Q: What does r²SCAN give for the neutral point defect V<sub>Ca</sub> (site 2 of 2) in Ca<sub>2</sub>RuAgO<sub>6</sub> [R3] (40-site supercell) (remark: doubtful: the run may have ended in a false, metastable or unconverged electronic or spin state)?
A: The mean outward displacement of first-shell atoms from the defect site is 0.095 angstrom and the largest displacement of a host atom is 0.121 angstrom.

Q: What does r²SCAN give for a neutral Cu vacancy (site 2 of 4) in IrCu7 [P4/mmm] (32-atom cell)?
A: The mean outward displacement of first-shell atoms from the defect site is -0.020 angstrom and the largest displacement of a host atom is 0.027 angstrom.

Q: What does r²SCAN give for the neutral point defect Al<sub>Y</sub> (next to 1 Al and 7 Zn) in Y<sub>6</sub>Zn<sub>5</sub>Al [Cmmm] (36-site supercell)?
A: The mean outward displacement of first-shell atoms from the defect site is -0.106 angstrom and the largest displacement of a host atom is 0.197 angstrom.

Task: estimate the r²SCAN result for a neutral O vacancy in cubic perovskite SrFeO3 [Pm-3m] (35-atom cell).
Answer: mean outward displacement of first-shell atoms from the defect site 0.079 angstrom and largest displacement of a host atom 0.193 angstrom

Q: What does r²SCAN give for the neutral point defect V<sub>O</sub> (site 4 of 6) in MgZnO<sub>2</sub> [P3m1] (36-site supercell)?
A: The mean outward displacement of first-shell atoms from the defect site is -0.091 angstrom and the largest displacement of a host atom is 0.326 angstrom.

Q: What does r²SCAN give for the neutral point defect V<sub>Ge</sub> (site 7 of 7) in Sn<sub>2</sub>Si<sub>5</sub>Ge<sub>7</sub> [P1] (28-site supercell)?
A: The mean outward displacement of first-shell atoms from the defect site is -0.422 angstrom and the largest displacement of a host atom is 1.273 angstrom.

Q: What does r²SCAN give for the neutral point defect V<sub>Te</sub> (site 2 of 5) in Mg<sub>2</sub>Cd<sub>3</sub>Te<sub>5</sub> [Cm] (30-site supercell)?
A: The mean outward displacement of first-shell atoms from the defect site is -0.302 angstrom and the largest displacement of a host atom is 1.233 angstrom.

Task: estimate the r²SCAN result for the neutral point defect V<sub>Ta</sub> in LaTa<sub>2</sub>N<sub>4</sub> [Cmcm] (42-site supercell).
Answer: mean outward displacement of first-shell atoms from the defect site 0.162 angstrom and largest displacement of a host atom 0.255 angstrom

Q: What does r²SCAN give for the neutral point defect V<sub>Al</sub> (8-fold site) in Hf<sub>4</sub>Ta<sub>2</sub>Al<sub>3</sub>C<sub>3</sub> [C2/c] (24-site supercell)?
A: The mean outward displacement of first-shell atoms from the defect site is -0.065 angstrom and the largest displacement of a host atom is 0.204 angstrom.

Q: What does GGA-PBEsol give for a neutral Sn vacancy (site 1 of 2) in Cs3RbHg2Sn2 [Pm] (32-atom cell)?
A: The mean outward displacement of first-shell atoms from the defect site is -0.387 angstrom and the largest displacement of a host atom is 0.408 angstrom.

Task: estimate the GGA-PBEsol result for a neutral Cr vacancy in Ti3CrRu4 [P4/mmm] (32-atom cell).
Answer: mean outward displacement of first-shell atoms from the defect site -0.045 angstrom and largest displacement of a host atom 0.112 angstrom

Q: What does r²SCAN give for a neutral Cu-on-Hf antisite in Cu2HfSSe2 [P-1] (24-atom cell)?
A: The mean outward displacement of first-shell atoms from the defect site is -0.003 angstrom and the largest displacement of a host atom is 0.410 angstrom.

Task: estimate the GGA-PBEsol result for a neutral Al vacancy (site 2 of 3) in W2MoAl3N6 [P3m1] (48-atom cell).
Answer: mean outward displacement of first-shell atoms from the defect site 0.234 angstrom and largest displacement of a host atom 0.626 angstrom

Task: estimate the r²SCAN result for the neutral point defect V<sub>Hf</sub> in Hf<sub>4</sub>TiCN<sub>4</sub> [I4/m] (30-site supercell).
Answer: mean outward displacement of first-shell atoms from the defect site 0.099 angstrom and largest displacement of a host atom 0.127 angstrom

Task: estimate the r2SCAN+rVV10 result for the neutral point defect Te<sub>Ge</sub> (site 2 of 3) in Ge<sub>3</sub>Sb<sub>2</sub>Se<sub>2</sub>Te<sub>4</sub> [Cm] (33-site supercell).
Answer: mean outward displacement of first-shell atoms from the defect site 0.375 angstrom and largest displacement of a host atom 0.409 angstrom

Task: estimate the r²SCAN result for the neutral point defect V<sub>Zn</sub> (site 1 of 4) in Mg<sub>2</sub>CdZn<sub>4</sub>O<sub>7</sub> [R3m] (42-site supercell).
Answer: mean outward displacement of first-shell atoms from the defect site 0.257 angstrom and largest displacement of a host atom 0.334 angstrom

Task: estimate the r²SCAN result for the neutral point defect V<sub>Al</sub> in RhPtAl<sub>2</sub> [Cmmm] (32-site supercell).
Answer: mean outward displacement of first-shell atoms from the defect site -0.012 angstrom and largest displacement of a host atom 0.103 angstrom

Q: What does GGA-PBEsol give for the neutral point defect V<sub>Co</sub> (next to 4 Ag, 4 Co and 4 Cu) in IrCo<sub>3</sub>Ag<sub>3</sub>Cu [P-4m2] (32-site supercell)?
A: The mean outward displacement of first-shell atoms from the defect site is -0.003 angstrom and the largest displacement of a host atom is 0.186 angstrom.

Q: What does GGA-PBEsol give for the neutral point defect V<sub>Mg</sub> (next to 12 Cu, 1 In and 3 Mg) in Mg<sub>3</sub>Cu<sub>8</sub>In [Cm] (36-site supercell)?
A: The mean outward displacement of first-shell atoms from the defect site is -0.032 angstrom and the largest displacement of a host atom is 0.280 angstrom.

Q: What does r²SCAN give for the neutral point defect V<sub>Ni</sub> (next to 6 Al, 2 Cu and 4 Ni) in Ni<sub>3</sub>CuAl<sub>2</sub> [Cmmm] (36-site supercell)?
A: The mean outward displacement of first-shell atoms from the defect site is -0.022 angstrom and the largest displacement of a host atom is 0.124 angstrom.

Task: estimate the r²SCAN result for the neutral point defect V<sub>P</sub> (next to 1 Ga and 3 In) in In<sub>4</sub>GaP<sub>2</sub>As<sub>3</sub> [P1] (30-site supercell).
Answer: mean outward displacement of first-shell atoms from the defect site -0.196 angstrom and largest displacement of a host atom 0.805 angstrom

Q: What does r²SCAN give for the neutral point defect V<sub>Pd</sub> in LaPdAg<sub>2</sub>In<sub>4</sub> [R-3m] (32-site supercell)?
A: The mean outward displacement of first-shell atoms from the defect site is -0.016 angstrom and the largest displacement of a host atom is 0.067 angstrom.

Task: estimate the r²SCAN result for the neutral point defect As<sub>Ga</sub> (site 3 of 4) in Ga<sub>4</sub>Al<sub>3</sub>P<sub>4</sub>As<sub>3</sub> [R3m] (42-site supercell).
Answer: mean outward displacement of first-shell atoms from the defect site 0.135 angstrom and largest displacement of a host atom 0.145 angstrom

Task: estimate the r2SCAN+D3(BJ) result for the neutral point defect V<sub>S</sub> in GaAlSeS [P3m1] (36-site supercell).
Answer: mean outward displacement of first-shell atoms from the defect site -0.197 angstrom and largest displacement of a host atom 0.210 angstrom

Q: What does r²SCAN give for a neutral Zn vacancy (site 1 of 5) in Sr2Zn7In [P-4m2] (30-atom cell)?
A: The mean outward displacement of first-shell atoms from the defect site is -0.045 angstrom and the largest displacement of a host atom is 0.195 angstrom.

Task: estimate the r²SCAN result for a neutral Ir vacancy in HfTiIr2Co2Zn2 [P-4m2] (32-atom cell).
Answer: mean outward displacement of first-shell atoms from the defect site -0.042 angstrom and largest displacement of a host atom 0.147 angstrom

Task: estimate the r²SCAN result for a neutral N-on-Si antisite in CaRhSiN [P4/nmm] (32-atom cell).
Answer: mean outward displacement of first-shell atoms from the defect site -0.350 angstrom and largest displacement of a host atom 0.350 angstrom

Task: estimate the r²SCAN result for a neutral Sn-on-Sb antisite in AuSnSb [P3m1] (27-atom cell).
Answer: mean outward displacement of first-shell atoms from the defect site 0.034 angstrom and largest displacement of a host atom 0.045 angstrom

Task: estimate the r²SCAN result for a neutral Al vacancy (site 4 of 4) in YSc3Al4N8 [Cm] (48-atom cell).
Answer: mean outward displacement of first-shell atoms from the defect site 0.189 angstrom and largest displacement of a host atom 0.250 angstrom

Task: estimate the r²SCAN result for the neutral point defect Ta<sub>Mo</sub> in TaNbMoP<sub>3</sub> [Amm2] (30-site supercell).
Answer: mean outward displacement of first-shell atoms from the defect site 0.024 angstrom and largest displacement of a host atom 0.025 angstrom

Task: estimate the r²SCAN result for the neutral point defect V<sub>Pd</sub> (site 3 of 4) in Pt<sub>2</sub>Pd<sub>8</sub>Bi [P-1] (33-site supercell).
Answer: mean outward displacement of first-shell atoms from the defect site -0.045 angstrom and largest displacement of a host atom 0.116 angstrom

Q: What does rVV10 give for the neutral point defect V<sub>In</sub> (site 3 of 7) in In<sub>7</sub>GaSe<sub>4</sub>S<sub>4</sub> [P1] (32-site supercell)?
A: The mean outward displacement of first-shell atoms from the defect site is -0.369 angstrom and the largest displacement of a host atom is 1.628 angstrom.